trigonal GST-225; TASK; computed lowest direct bandgap: 0.285 eV; vs experiment: optical gap = 0.5 eV (hexagonal)
lithium gold oxide (LiAu3O2) in R-3m; DFT-PBEsol; computed lowest direct bandgap: 0.980 eV